Simulation summary

formula & symmetry & method & result \\
\hline
MnCo5P & P4/mmm & DFT (PBEsol) & energy of formation -0.20 eV per atom \\
Ta2WSi2C5 & P3m1, No. 156 & DFT (PBEsol) & density 8.975 g/cm³; mean distance to the nearest neighbour 1.968 Å; lattice constant a 3.191 Å; lattice constant c 27.78 Å; mean distance from the W site to its 4 nearest neighbours 2.040 Å \\